Simulation summary

RhIrTiMg [#216] by GGA-PBEsol -> compression modulus 197 GPa